Simulation summary

We ran r2SCAN on TaMnB$_{3}$ (Cmcm) and found that its field gradient Vzz (Ta) is 8.86 ×10²¹ V/m², its field gradient's asymmetry (Ta) is 0.65, its quadrupole coupling size (Ta) is 679 MHz, its highest NQR line (Ta) is 139 MHz, its field gradient Vzz (Mn) is -3.14 ×10²¹ V/m² and its field gradient's asymmetry (Mn) is 0.40.
When BaY$_{2}$F$_{8}$ (C2/m) is calculated with r2SCAN, the field gradient Vzz (Ba) is 3.70 ×10²¹ V/m², the field gradient's asymmetry (Ba) is 0.36, the quadrupole coupling size (Ba) is 21.1 MHz, the highest NQR line (Ba) is 10.8 MHz, the field gradient Vzz (Y) is 4.03 ×10²¹ V/m² and the field gradient's asymmetry (Y) is 0.09.
When Ba$_{2}$Pd$_{4}$Si$_{3}$ (Cmce) is calculated with r2SCAN, the field gradient Vzz (Ba) is -11.8 ×10²¹ V/m², the field gradient's asymmetry (Ba) is 0.18, the quadrupole coupling size (Ba) is 67.3 MHz and the highest NQR line (Ba) is 33.8 MHz.
When C$_{8}$H$_{20}$F$_{6}$N$_{4}$O$_{6}$PRh$_{2}$ (P$\bar{1}$) is calculated with r²SCAN+rVV10, the field gradient Vzz (Rh) is -5.32 ×10²¹ V/m², the field gradient's asymmetry (Rh) is 0.17, the field gradient Vzz (P) is 1.53 ×10²¹ V/m² and the field gradient's asymmetry (P) is 0.58.
When BaLa$_{2}$Ni (R$\bar{3}$m) is calculated with r2SCAN, the field gradient Vzz (Ba) is -2.79 ×10²¹ V/m², the field gradient's asymmetry (Ba) is 0.00, the quadrupole coupling size (Ba) is 15.9 MHz, the highest NQR line (Ba) is 7.97 MHz, the field gradient Vzz (La) is 3.41 ×10²¹ V/m² and the field gradient's asymmetry (La) is 0.00.
When Rb$_{5}$YO$_{4}$ (Pmmn) is calculated with r²SCAN+rVV10, the field gradient Vzz (Y) is 5.23 ×10²¹ V/m² and the field gradient's asymmetry (Y) is 0.37.
When TiVMnFe (P4mm) is calculated with r2SCAN, the field gradient Vzz (Ti) is 0.17 ×10²¹ V/m², the field gradient's asymmetry (Ti) is 0.00, the quadrupole coupling size (Ti) is 1.03 MHz, the highest NQR line (Ti) is 0.222 MHz, the field gradient Vzz (V) is -0.55 ×10²¹ V/m² and the field gradient's asymmetry (V) is 0.00.
We ran r²SCAN+U on SrFeNpO$_{5}$ (C2/c) and found that its field gradient Vzz (Sr) is 12.0 ×10²¹ V/m², its field gradient's asymmetry (Sr) is 0.28, its quadrupole coupling size (Sr) is 88.7 MHz, its highest NQR line (Sr) is 14.7 MHz, its field gradient Vzz (Fe) is -12.8 ×10²¹ V/m² and its field gradient's asymmetry (Fe) is 0.66.
We ran r2SCAN on BaSrMg$_{2}$ (Cm) and found that its field gradient Vzz (Ba) is 4.85 ×10²¹ V/m², its field gradient's asymmetry (Ba) is 0.81, its quadrupole coupling size (Ba) is 27.7 MHz, its highest NQR line (Ba) is 15.3 MHz, its field gradient Vzz (Sr) is -1.27 ×10²¹ V/m² and its field gradient's asymmetry (Sr) is 0.76.
When C$_{32}$H$_{24}$Br$_{4}$N$_{8}$O$_{10}$Zn (P$\bar{1}$) is calculated with r²SCAN+rVV10, the field gradient Vzz (Zn) is -3.12 ×10²¹ V/m², the field gradient's asymmetry (Zn) is 0.95, the quadrupole coupling size (Zn) is 9.21 MHz and the highest NQR line (Zn) is 2.46 MHz.
We ran r2SCAN on La$_{5}$Ni$_{2}$Au$_{5}$ (C2/m) and found that its field gradient Vzz (Ni) is 5.97 ×10²¹ V/m², its field gradient's asymmetry (Ni) is 0.89, its quadrupole coupling size (Ni) is 23.4 MHz and its highest NQR line (Ni) is 13.2 MHz.
When BaIn$_{4}$Sn$_{2}$ (P4$_{2}$/mnm) is calculated with r2SCAN, the field gradient Vzz (Ba) is -2.79 ×10²¹ V/m², the field gradient's asymmetry (Ba) is 0.22, the quadrupole coupling size (Ba) is 15.9 MHz, the highest NQR line (Ba) is 8.03 MHz, the field gradient Vzz (In) is -2.94 ×10²¹ V/m² and the field gradient's asymmetry (In) is 0.05.
When LaCo$_{6}$Ge$_{4}$ (P$\bar{6}$m2) is calculated with r2SCAN, the field gradient Vzz (La) is -5.56 ×10²¹ V/m², the field gradient's asymmetry (La) is 0.04, the quadrupole coupling size (La) is 27.7 MHz and the highest NQR line (La) is 5.93 MHz.
When BaCdGe (P6$_{3}$/mmc) is calculated with r2SCAN, the field gradient Vzz (Ba) is -1.77 ×10²¹ V/m², the field gradient's asymmetry (Ba) is 0.00, the quadrupole coupling size (Ba) is 10.1 MHz, the highest NQR line (Ba) is 5.04 MHz, the field gradient Vzz (Cd) is 21.3 ×10²¹ V/m² and the field gradient's asymmetry (Cd) is 0.00.
When K3Y3PuSe8 (R-3m) is calculated with r²SCAN+rVV10, the field gradient Vzz (K) is -1.34 ×10²¹ V/m², the field gradient's asymmetry (K) is 0.20, the quadrupole coupling size (K) is 1.95 MHz, the highest NQR line (K) is 0.981 MHz, the field gradient Vzz (Y) is 1.64 ×10²¹ V/m² and the field gradient's asymmetry (Y) is 0.53.
We ran r2SCAN on CaSbO(AsO$_{4}$) (P2$_{1}$2$_{1}$2$_{1}$) and found that its field gradient Vzz (Ca) is -2.31 ×10²¹ V/m², its field gradient's asymmetry (Ca) is 0.85, its quadrupole coupling size (Ca) is 2.27 MHz, its highest NQR line (Ca) is 0.450 MHz, its field gradient Vzz (Sb) is -54.4 ×10²¹ V/m² and its field gradient's asymmetry (Sb) is 0.24.
When Ag$_{3}$Zn$_{2}$Ga$_{6}$ (R$\bar{3}$m) is calculated with r2SCAN, the field gradient Vzz (Zn) is -3.78 ×10²¹ V/m², the field gradient's asymmetry (Zn) is 0.00, the quadrupole coupling size (Zn) is 11.1 MHz and the highest NQR line (Zn) is 3.34 MHz.
We ran r2SCAN on Ba3Rh2Sn3 (Cmcm) and found that its field gradient Vzz (Rh) is 5.18 ×10²¹ V/m² and its field gradient's asymmetry (Rh) is 0.66.
We ran r²SCAN+U on Ac2MnFeO6 (Cmmm) and found that its field gradient Vzz (Ac) is 1.22 ×10²¹ V/m² and its field gradient's asymmetry (Ac) is 0.16.
When La$_{3}$Fe$_{2}$Sn$_{4}$ (C2/m) is calculated with r2SCAN, the field gradient Vzz (Fe) is 3.29 ×10²¹ V/m² and the field gradient's asymmetry (Fe) is 0.88.
When (NH$_{4}$)$_{2}$ZnF$_{4}$ (P2$_{1}$/c) is calculated with r²SCAN+rVV10, the field gradient Vzz (N) is 0.40 ×10²¹ V/m², the field gradient's asymmetry (N) is 0.96, the quadrupole coupling size (N) is 0.197 MHz, the highest NQR line (N) is 0.195 MHz, the field gradient Vzz (Zn) is -1.44 ×10²¹ V/m² and the field gradient's asymmetry (Zn) is 0.33.
When Tl$_{2}$AgPaS$_{4}$ (P2/m) is calculated with r²SCAN+rVV10, the field gradient Vzz (Ag) is -1.49 ×10²¹ V/m² and the field gradient's asymmetry (Ag) is 0.72.
We ran r²SCAN+U on AlCrO$_{4}$ (Cmmm) and found that its field gradient Vzz (Al) is -0.43 ×10²¹ V/m², its field gradient's asymmetry (Al) is 0.06, its quadrupole coupling size (Al) is 1.54 MHz, its highest NQR line (Al) is 0.462 MHz, its field gradient Vzz (Cr) is 3.26 ×10²¹ V/m² and its field gradient's asymmetry (Cr) is 0.49.
We ran r2SCAN on BaPdRhO6 (P312) and found that its field gradient Vzz (O) is -7.62 ×10²¹ V/m², its field gradient's asymmetry (O) is 0.79, its quadrupole coupling size (O) is 4.72 MHz and its highest NQR line (O) is 1.29 MHz.